rutile-type iridium dioxide | r2SCAN+SOC | near-Fermi-level density of states (DOS, window half-width ≈ 0.2 eV) 0.455 states/eV per atom
Ti4CuAl5 (space group P4/mmm) | HSE06 hybrid DFT | near-Fermi-level density of states (DOS, window half-width ≈ 0.2 eV) 0.410 states/eV per atom
NbIrCo2 (space group Amm2, #38), uniaxially strained by -1% along [010] | r2SCAN meta-GGA | near-Fermi-level density of states (DOS, window half-width ≈ 0.2 eV) 0.743 states/eV per atom | strain energy 1.663 meV/atom | σ_uniaxial (tensile > 0) -4.043 GPa
HfNiGa (space group P-62m, #189), uniaxially strained by +1% along [0001] | DFT (PBEsol) | near-Fermi-level density of states (DOS, window half-width ≈ 0.2 eV) 0.358 states/eV per atom
Nb2FeIr (space group P4/mmm, #123), using the Hf2FeIr cell parameters | r2SCAN meta-GGA | near-Fermi-level density of states (DOS, window half-width ≈ 0.2 eV) 0.816 states/eV per atom | Fermi velocity averaged over the Fermi surface 4.003 10⁵ m/s | spin polarization near EF 1.75 % | largest single-site spin moment (m_max) 2.806 μ_B
Sr2IrO4 (space group I4/mmm), at 15 GPa | DFT (PBEsol) | near-Fermi-level density of states (DOS, window half-width ≈ 0.2 eV) 0.456 states/eV per atom
TiZr2C2 (space group Immm, #71), +3% (001) biaxial strain, out-of-plane dimension fixed | HSE06 hybrid DFT | near-Fermi-level density of states (DOS, window half-width ≈ 0.2 eV) 0.410 states/eV per atom | strain energy 34.91 meV/atom | mean in-plane normal stress in the tension-positive convention 12.21 GPa
RuB (space group P-6m2), at 4.5 GPa | HSE12s | near-Fermi-level density of states (DOS, window half-width ≈ 0.2 eV) 0.194 states/eV per atom | Fermi velocity averaged over the Fermi surface 9.366 10⁵ m/s
TaPd (space group P4/nmm, #129), uniaxially strained by +2% along [100] | HSE06 hybrid DFT | near-Fermi-level density of states (DOS, window half-width ≈ 0.2 eV) 0.358 states/eV per atom | Fermi velocity averaged over the Fermi surface 6.750 10⁵ m/s
TaMn4Au (space group F-43m, #216) | r2SCAN meta-GGA | near-Fermi-level density of states (DOS, window half-width ≈ 0.2 eV) 0.469 states/eV per atom | spin polarization near EF -2.15 % | largest single-site spin moment (m_max) 3.541 μ_B
AuCu7 (space group Fm-3m, #225) | DFT (PBEsol) | near-Fermi-level density of states (DOS, window half-width ≈ 0.2 eV) 0.304 states/eV per atom | G_VRH 58.22 GPa | E_Hill 156.5 GPa | elastic stiffness c11 209.9 GPa | elastic stiffness c12 146.5 GPa | elastic stiffness c44 87.37 GPa
CaIrO3-type iron(III) oxide, biaxially strained by +1.2% in the (010) plane | DFT (PBEsol) | near-Fermi-level density of states (DOS, window half-width ≈ 0.2 eV) 0.898 states/eV per atom | spin polarization near EF -94.45 % | largest single-site spin moment (m_max) 3.721 μ_B; vs experimental value: unstrained Fe2O3 (hematite, R-3c): ordered moment = 4.9 μB (for Fe, bulk)
AlB4NSb4 (space group R3m, #160), pressurized to 5 GPa | DFT (PBEsol) (remark: doubtful: it relaxed to a cell whose proportions differ from the given one's by over 8%) | near-Fermi-level density of states (DOS, window half-width ≈ 0.2 eV) 0.331 states/eV per atom
Hf2TiRu (space group P4/mmm) | DFT (PBEsol) | near-Fermi-level density of states (DOS, window half-width ≈ 0.2 eV) 1.316 states/eV per atom | Fermi velocity averaged over the Fermi surface 2.916 10⁵ m/s
Ta3TiC2Ge2 (space group P3m1) | DFT (PBEsol) | near-Fermi-level density of states (DOS, window half-width ≈ 0.2 eV) 0.441 states/eV per atom | G_VRH 97.04 GPa | E_Hill 251.8 GPa | elastic stiffness c11 287.5 GPa | elastic stiffness c12 148.6 GPa | elastic stiffness c13 173.5 GPa
RuGeO4 (space group Cmmm, #65), using the RuWO4 cell parameters | BEEF-vdW | near-Fermi-level density of states (DOS, window half-width ≈ 0.2 eV) 0.737 states/eV per atom
Hf2TaWC4 (space group C2/m, #12) | DFT-LDA | near-Fermi-level density of states (DOS, window half-width ≈ 0.2 eV) 0.317 states/eV per atom
Hf6CuGa2 (space group P-62m) | r2SCAN meta-GGA | near-Fermi-level density of states (DOS, window half-width ≈ 0.2 eV) 0.800 states/eV per atom
BaPdF5 (space group Immm, #71), biaxially strained by +0.5% in the (001) plane | r2SCAN meta-GGA | near-Fermi-level density of states (DOS, window half-width ≈ 0.2 eV) 0.088 states/eV per atom | strain energy 0.172 meV/atom | mean in-plane normal stress in the tension-positive convention 0.817 GPa
Pd2CuAuZn (space group Cmcm), on the lattice of Pd2AgAuZn | r2SCAN meta-GGA | near-Fermi-level density of states (DOS, window half-width ≈ 0.2 eV) 0.288 states/eV per atom
titanium monoselenide (space group Pnma, #62), uniaxially strained by +0.8% along [001] | TM | near-Fermi-level density of states (DOS, window half-width ≈ 0.2 eV) 0.567 states/eV per atom
Nb2Pd (space group Fmmm, #69) | rev-vdW-DF2 | near-Fermi-level density of states (DOS, window half-width ≈ 0.2 eV) 0.720 states/eV per atom | Fermi velocity averaged over the Fermi surface 4.962 10⁵ m/s | G_VRH 65.49 GPa | E_Hill 176.4 GPa | Poisson's ratio (Voigt–Reuss–Hill average) 0.347 | longitudinal wave speed cL in a polycrystal 5.406 km/s
Al5N3P2 (space group I4/mmm, #139) | vdW-DF-cx | near-Fermi-level density of states (DOS, window half-width ≈ 0.2 eV) 0.162 states/eV per atom
SrRuAl2 (space group Cmcm, #63) | r2SCAN meta-GGA | near-Fermi-level density of states (DOS, window half-width ≈ 0.2 eV) 0.696 states/eV per atom
Fe8Ag (space group I4/mmm, #139), biaxially strained by -2.4% in the (001) plane | DFT (PBEsol) | near-Fermi-level density of states (DOS, window half-width ≈ 0.2 eV) 0.958 states/eV per atom | spin polarization near EF -11.14 % | largest single-site spin moment (m_max) 2.429 μ_B | strain energy 6.153 meV/atom | mean in-plane normal stress in the tension-positive convention -3.767 GPa
PtNi2CuTi4 (space group P4mm, #99), using the PtNi2CuAl4 cell parameters | DFT-LDA | near-Fermi-level density of states (DOS, window half-width ≈ 0.2 eV) 1.361 states/eV per atom
Ta5Mn3 (space group P4/mmm, #123) | DFT (PBEsol) | near-Fermi-level density of states (DOS, window half-width ≈ 0.2 eV) 0.367 states/eV per atom
Ni2S2ClI (space group Pmm2, #25) | rev-vdW-DF2 | near-Fermi-level density of states (DOS, window half-width ≈ 0.2 eV) 0.699 states/eV per atom
SnGe2STe2 (space group P-3m1, #164) | rSCAN | near-Fermi-level density of states (DOS, window half-width ≈ 0.2 eV) 0.032 states/eV per atom
MnNi3Te2Se2 (space group Cmm2, #35) | HSE06 hybrid DFT | near-Fermi-level density of states (DOS, window half-width ≈ 0.2 eV) 0.324 states/eV per atom
MnIrO4 (space group P2/m, #10), biaxially strained by +2% in the (100) plane | r2SCAN meta-GGA (remark: doubtful) | near-Fermi-level density of states (DOS, window half-width ≈ 0.2 eV) 0.318 states/eV per atom | spin polarization near EF 83.12 % | largest single-site spin moment (m_max) 2.914 μ_B
K2OsBr6 (space group Fm-3m), +2% uniaxial strain along [111], other dimensions held | DFT (PBEsol) | near-Fermi-level density of states (DOS, window half-width ≈ 0.2 eV) 0.541 states/eV per atom | spin polarization near EF -97.18 % | largest single-site spin moment (m_max) 1.290 μ_B | strain energy 0.708 meV/atom | σ_uniaxial (tensile > 0) 0.509 GPa